Simulation summary

[DFT-PBEsol] FeMgTe2 (space group P3m1, trigonal): crystal density = 4.705 g/cm3, avg. NN distance rNN = 2.650 Å, a-axis lattice constant = 4.387 Å, lattice parameter c = 21.30 Å, average distance from the Fe site to its 4 nearest neighbors = 2.607 Å
[DFT-PBE] N6NbTa5 (space group Imm2, orthorhombic), biaxial ε∥ = +0.8%, (001) plane: a-axis lattice constant = 5.886 Å, lattice constant b = 9.135 Å, lattice parameter c = 5.204 Å, crystal density = 12.84 g/cm3, avg. NN distance rNN = 2.098 Å, distance from niobium to the closest atom in its first coordination shell = 2.058 Å